Calculated properties

optPBE-vdW run on tetragonal WMoGeSi3 (P4/mmm, tetragonal), V_{Si}⁰ defect (next to 1 Mo, 5 Si and 4 W), 48-atom cell, chemical potentials of the pure elements (remark: doubtful: it includes the strain energy of another functional's geometry) finished: formation energy E_f = 2.15 eV
N12 run on trigonal V3WAl2C2 (P3m1, trigonal), neutral vanadium-on-aluminum antisite defect (next to 6 Al, 3 V and 3 W), 32-atom cell, chemical potentials of the pure elements (remark: doubtful: it includes the strain energy of another functional's geometry) finished: formation energy E_f = 0.80 eV